First-principles data

tetragonal NbNiGe [No. 139], Ga atom occupying a Ge lattice site, 1 out of 10 | HSE06 | ΔE_sub 0.52 eV
hexagonal Ti5Ge3 [No. 193], Pt atom occupying a Ge lattice site, 1 out of 12 | PBEsol | ΔE_sub 0.43 eV